Crystal, Space group, System, Theory, Remark, Result
Ta5N6, P63/mcm, "Ga on Ta's site, the lowest of the inequivalent sites", r²SCAN, -, Bader charge on Ga 1.80 e; Ga magnetic moment 0 μB; relaxation volume ΔV_rel -1.9 Å³; minimum Ga-N distance 2.09 angstrom
surface reaction SiH3SiH2SiH2* → SiH3SiH2* + SiH2* on tetragonal MoSi2(110) (Mo/Si termination), -, -, r2SCAN+rVV10//rev-vdW-DF2, the same calculation in rev-vdW-DF2 missed its lab check; a bond is so stretched that an adsorbate may be little more than its pieces, activation energy from the adsorbed reactant 0.55 eV
4H-SiC, #186, "magnesium replacing silicon complexed with interstitial fluorine (Mg_{Si}–F_{i}), in its lowest form at each charge", HSE06, not checked against measurements, "minimum principal component of the elastic dipole tensor for q = 0 (positive = expansive) 16.9 eV; P_2 (q = 0), elastic dipole tensor eigenvalue with P_1 ≤ P_2 ≤ P_3 (positive for expansion) 20.9 eV; highest principal component of the elastic dipole tensor, P_max (charge state 0, positive for expansion of the host) 28.7 eV"
bare Pd(111), -, "surface Pd atom (bonded to 9 Pd, and to C and Mo of the adsorbate; level with the adsorbate-free surface's top heavy atom; one of 2 alike) beside reacted Mo(CO)6 (split into C5MoO5 (on Pd) and CO (on Pd)), coverage 0.95 per nm²", r2SCAN on r2SCAN+rVV10 geometries, other products may be lower, "Bader charge on Pd in the ground state -0.04 e; Bader atomic charge q(Pd) in the core-hole final state, hole charge counted 0.14 e; spread of initial-state Pd 3d5/2 binding-energy shifts over like sites (maximum minus minimum) 0.07 eV"
vapor-phase elimination of atomic Cl from SnCl3(NCO) to give SnCl2(NCO), -, -, CCSD(T)//ωB97X-D3(BJ), not checked against measurements, dissociation energy at 0 K 3.63 eV
GaSb, F-43m, "Cu on Ga's site at the Sb core of the 90° Shockley partial, Burgers vector 1/6⟨112⟩, line along ⟨110⟩, glide plane (111), core structure: glide set, with the double-period reconstruction, one defect per 17.3 Å of line", r²SCAN, -, "nearest-neighbour distance of Cu in the bulk, charge state -2 2.51 angstrom; Löwdin atomic charge on Cu in the bulk (q = -2) 0.66 e"
melt-quenched amorphous InGaZnO4 (quench rate 270 K/ps), -, "O atom (bonded to 2 In and 1 Zn; 2.95 Å from the defect) at interstitial H (charge -1; as a hydroxyl; nearest metals Zn at 2.3 Å, Zn at 2.4 Å, In at 3.0 Å, Ga at 3.0 Å and In at 3.0 Å)", r²SCAN, "not checked against measurements; a learned potential made the glass; metals trap two of the electrons, and in HSE06 such forms are almost never as stable as charge +1; without the cell's charged background, about 0.2 eV higher per unit of positive charge; with the core hole its sign may differ", "initial-state O 1s binding energy relative to the average for oxygen in the defect-free film -0.42 eV; O 1s binding energy shift in the initial-state approximation, relative to the same atom without the defect -0.08 eV"
"layered hexagonal phase of AlN containing indium at 12.5% and lanthanum at 12.5% of the cation sites, constrained to stay flat", -, "stress-free, one quasi-random Al36In6La6N48 cell", r2SCAN+rVV10, -, cell volume normalised by the number of cation sites 23.51 Å³; axial ratio c/a 1.334
O vacancy with added 2 F near the interface of La-doped HfO2/SiO2 on Si(001), -, "0.2 Å into the amorphous HfO2 from interface 2, the first interface of SiO2 with HfO2", HSE06, one site in one model; not checked against measurements, "E_B (positive = exothermic binding) from 2 atomic F, same charge 0 on both sides of the reaction 11.61 eV"
ScF3(100) (5-fold-coordinated site), -, "reaction Sc(tfac)2* + F* → Sc vacancy + ScF(tfac)2(g) (tfac = trifluoroacetylacetonate) at a top Sc atom (originally bonded to 5 F), 1.62 nm² cell", HSE06-D3(BJ)//r2SCAN+rVV10, not checked against measurements; a state may be metastable; includes a rearrangement of the surface; the vacancy's form may be peculiar to r2SCAN+rVV10, etch product desorption energy 4.91 eV
"initially bare Cu(100), after adsorbing 11.8 S per nm²", -, "reaction 1/2 S2(g) → S(surface), 1.01 nm² cell", r2SCAN+rVV10, "this method missed its lab check; a rebuilt layer, which a real surface needn't reach", mean differential reaction energy over the range from zero to this coverage -1.83 eV; mean energy of reaction for raising the coverage from 7.9 per nm² to this value -0.94 eV
reaction Ti(CH3CH(CH3)O)2* → TiO(CH3CH(CH3)O)* + CH3CHCH3* on N/Ti-terminated TiN(100), -, -, harmonic transition-state theory on r2SCAN+rVV10//rev-vdW-DF2, "the same calculation in rev-vdW-DF2 missed its lab check on barriers; the barrier may be too low, as DFT didn't follow the whole path", "log10 k_fwd (s⁻¹) at 200 °C -0.5; log10 k_fwd (s⁻¹) at 300 °C 2.0; log10 k_fwd (s⁻¹) at 400 °C 3.7; log10 of the site-normalized backward rate constant in s⁻¹ at unit coverages, 300 °C -2.7"
reaction H2O2 + Si(OH)3(SiH2SiH3) → H2O + Si(OH)3(OSiH2SiH3) in aqueous solution, -, "undissociated molecules at 1 mol/L in pure water, no explicit solvent", ωB97M-V/SMD//B3LYP-D4, checked against only a few measurements, reaction free energy at 25 °C -533.9 kJ mol⁻¹; electronic energy change of the reaction -552.6 kJ mol⁻¹
oxidation of SiF3–Ge(SiH3)3 (SiGe model cluster) at the Si–Ge bond by CH3COOOH(aq), -, "3 further explicit waters, etchant at 1 mol/L, multistep oxidation", ωB97M-V/SMD//B3LYP-D4, this method missed its lab check; ωB97M-V's barriers for Ge and SiGe are far above those from measured etch rates, "free energy of activation ΔG_act (25 °C, max. rise from reactants or any prior minimum) 40.7 kJ mol⁻¹; lg(k/s⁻¹) per bond from Eyring theory at 25 °C and c(etchant) = 1 mol/L 5.7; log_10 of the per-bond second-order Eyring rate constant (M⁻¹ s⁻¹) at 25 °C in the dilute limit 5.7"
"a-Si3N4 (NH2 areal density = 4.3 nm⁻², NH areal density = 4.3 nm⁻²)", -, "etch step (*N)SiF3 + HCl(g) → *NH + SiClF3(g) (HCl breaking the last Si-N back bond; once the site has reacted with 2 HF), at the Si that starts bonded to F at 1.57, F at 1.58, F at 1.59 and N at 1.68 Å, whose 1.68 Å bond breaks, 1.16 nm² cell", HSE06-D3(BJ)//r2SCAN+rVV10, "not checked against measurements; a proton is already shared or passed in the adsorbed state; one patch of a glass that a learned potential made; one site of one small amorphous model; the reference surface relaxed to a lower form; the surface is metastable, as it has a lower form", E_ads of the reactant (negative if bound) -1.11 eV
amorphous In-Zn oxide (In:Zn = 1:5), -, "Zn atom (bonded to 4 O; 3.59 Å from the defect) at interstitial H (charge -1; as a hydroxyl; nearest metals Zn at 2.5 Å, Zn at 2.5 Å, Zn at 2.5 Å, Zn at 2.6 Å and Zn at 3.1 Å)", HSE06 on r2SCAN geometries, "such values missed their lab check; a learned potential made the glass; it may ionize in a larger cell; metals trap two of the electrons, and in HSE06 such forms are almost never as stable as charge +1", QCC C_Q for Zn-67 -17.4 MHz
"O vacancy near the interface between monoclinic ZrO2(001) and amorphous SiO2, ZrO2 on top", -, "0.5 Å into the monoclinic ZrO2 from interface 2, at a site bonded to 1 Si + 2 Zr", HSE06, one site in one model; a nearby site is lower; a lower state of another sort isn't counted; this method missed its lab check; includes rebonding, configuration-coordinate difference ΔQ between the +2 and 0 charge states 10.5 amu^½ Å
•Si≡C3 defect near the SiO2/4H-SiC(1-100) interface, -, "0.2 Å into the 4H-SiC from interface 1, total charge 0, reaction: Si• + HF → Si-F + H", HSE06 + transition-state theory with a kT/h prefactor, "one path at one site in one model; the released atom ends up bonded, not free; a higher saddle may be missing; the products have a lower arrangement; not checked against measurements", log10(k_rev/s⁻¹) with zero-point energy correction at 125 °C 2.9; log10(k_rev/s⁻¹) with zero-point energy correction at 400 °C 7.2
near-interface Se vacancy in the amorphous Al2O3/monolayer WSe2 stack, -, "1.6 Å into the monolayer WSe2 from interface 1, at a site bonded to 3 W, Fermi level at the VBM of monolayer WSe2, against trigonal Se", HISS, one site in one model; includes a wider rearrangement of the stack; not checked against measurements, "formation energy, charge state 0 3.26 eV; formation energy, charge state -2 6.36 eV"
gaseous CBr2, -, name: dibromomethylene, G0W0@ωB97X-D3(BJ)//ωB97X-D3(BJ), -, "binding energy of occupied level 1, counted from the highest, with levels of like energy grouped 9.6 eV; binding energy of occupied level 2, counted from the highest, with levels of like energy grouped 10.9 eV; binding energy of occupied level 3, counted from the highest, with levels of like energy grouped 11.4 eV; binding energy of occupied level 4, counted from the highest, with levels of like energy grouped 13.1 eV; binding energy of occupied level 5, counted from the highest, with levels of like energy grouped 13.3 eV; binding energy of occupied level 6, counted from the highest, with levels of like energy grouped 14.6 eV"
the gas-phase oxidative addition Rh(EtCp)(CO) + H2O → RhH(EtCp)(OH)(CO), -, -, r2SCAN-D4//ωB97X-D3(BJ), the same calculation in ωB97M-V missed its lab check on activation energies, singlet TS enthalpy relative to isolated reactants (T = 298 K) -16.2 kJ mol⁻¹
InAl7N8, #8, "rhenium replacing aluminum (ReAl), an ordered alloy, on the 4b site with 4 N neighbours at a mean 1.90 Å, with chemical potentials relative to the elements of -0.07 eV for Re and -3.06 eV for Al", r2SCAN with HSE06 band edges, an unsure finite-size correction; not checked against measurements, formation energy in the +4 charge state with the Fermi level at the valence band maximum -2.58 eV; formation energy in the +3 charge state with the Fermi level at the valence band maximum -2.37 eV; formation energy in the -3 charge state with the Fermi level at the valence band maximum 17.46 eV
NiAl, #221, "randomly distributed Hf_Al substitutional defects, 2.8 per 100 lattice sites, or 6% of the Al sites", r2SCAN on PBEsol geometries, -, approximate Ni share of the projected DOS at the Fermi level 88 %; approximate Al share of the projected DOS at the Fermi level 8 %; approximate Hf share of the projected DOS at the Fermi level 4 %
the reaction CH3CH(CH3)OH* → CH3CH(CH3)O* + H* on Ru(0001) precovered with 1.3 hfac per nm², -, "1.59 nm² cell, hfac: hexafluoroacetylacetonate", rev-vdW-DF2, "the barrier may be too high, as the path starts above the reactants' lowest state", "d_TS(O-H), breaking bond 1.43 angstrom; transition-state imaginary-mode wavenumber with immobile slab atoms, sign dropped 1169 cm-1; q_Bader(ads) at the TS -0.22 e; ΔZPE‡ (forward) -0.28 eV"
Si(100)-(2×1):H with one H per dimer atom, -, "etch step (*Si)2(*SiH)CH + H(g) → (*Si)(*SiH)CH2 + *Si• (H• breaking the C-Si back bond, from the C side; C in place of the reacting Si atom), 1.18 nm² cell", r2SCAN+rVV10, -, "change in outward dipole moment per cell after the reaction step and removal of any gaseous product, relative to the surface before the step 0.01 e Å"
AlF3, -, "F recoil, α-AlF3 structure, bonded to 2 Al, 176-atom cell at 0 K, kicked along [0.76 0.24 -1 0.91], 28° from pointing at a bonded neighbour, on a line that passes 0.7 Å from the F atom 5.0 Å ahead, one trajectory after a recoil of 46.9 eV", r2SCAN molecular dynamics, -, distance of the primary knock-on atom (PKA) from its initial position at 3.1 fs 0.66 angstrom; distance of the primary knock-on atom (PKA) from its initial position at 4.15 fs 0.86 angstrom; distance of the primary knock-on atom (PKA) from its initial position at 6.46 fs 1.22 angstrom; distance of the primary knock-on atom (PKA) from its initial position at 9.32 fs 1.52 angstrom; distance of the primary knock-on atom (PKA) from its initial position at 13.88 fs 1.76 angstrom; distance of the primary knock-on atom (PKA) from its initial position at 20.44 fs 1.96 angstrom
amorphous In-Ga-Zn-O (In:Ga:Zn = 2:3:1), -, "O atom (bonded to 3 Ga; 2.61 Å from the defect) at an O vacancy with one H 2.0 Å away (charge -1; as H on metal; the missing O was bonded to 1 In and 2 Ga; the metals nearest to the vacant site are In at 1.5 Å, Ga at 2.0 Å, Ga at 2.6 Å, Zn at 3.3 Å and Ga at 3.4 Å)", r²SCAN, "such values missed their lab check; a learned potential made the glass; it may ionize in a larger cell; metals trap two of the electrons, and in HSE06 such forms are almost never as stable as charge +1", ¹⁷O quadrupole coupling constant (C_Q) 4.74 MHz; quadrupole asymmetry parameter η 0.50
one Pb atom on free-standing monolayer 1H-WSe2 with O in place of one Se of the upper face, -, -, RPBE on r2SCAN+rVV10 geometries, not checked against measurements; assumes that the spin changes freely, "permeation barrier through the sheet from the upper side, relative to the adsorption site where the atom lands 6.00 eV; through-layer migration barrier for an atom landing on the lower face, relative to its landing site 6.05 eV"
diffusion of the interstitial B along the Σ5 (310)[001] symmetric tilt grain boundary in θ-CuAl2, -, -, GGA-PBEsol, not checked against measurements; some host atoms leave their sites in the lowest form, E_seg relative to the same defect in bulk CuAl2 (negative = bound) -0.35 eV
(111)-oriented bixbyite In2O3 with a bare surface, -, "Cl atom (bonded to 2 In of the surface) of reacted SiHCl3 (split into Cl2HSi (on O) and Cl (on In)), coverage 0.56 per nm²", r2SCAN+rVV10, other products may be lower, shortest Cl–In bond length to the surface 2.67 angstrom; longest Cl–In bond length to the surface 2.71 angstrom; vertical distance above the highest heavy atom of the adsorbate-free surface 0.9 angstrom
"PH3/AlN(10-10)-(NH2,H) with one NH2 on every top Al and one H on every top N", -, "coverage 1.08 per nm², intact", r2SCAN+rVV10, -, "deformation energy of the substrate 0.00 eV; distortion energy of the adsorbate, E_dist,ads 0.00 eV; interaction energy (E_int) of the distorted fragments, adsorbate and surface -0.25 eV; dispersion component of the adsorption energy from the nonlocal correlation functional -0.14 eV; zero-point energy change upon adsorption (ΔZPE) 0.04 eV; highest normal-mode wavenumber of the adsorbate in the harmonic approximation 2399 cm-1"
the aqueous oxidation of the Si-H bond of SiH(SiH3)2-H (a cluster model of silicon) by H2O2, -, "no further explicit waters, etchant at 1 mol/L, one-step oxidation", DLPNO-CCSD(T)/CBS//B3LYP-D4 plus ωB97M-V/SMD solvation, this method missed its lab check; another saddle is lower in this method, "free energy of activation ΔG_act (25 °C, max. rise from reactants or any prior minimum) 178.3 kJ mol⁻¹; lg(k/s⁻¹) per bond from Eyring theory at 25 °C and c(etchant) = 1 mol/L -18.4"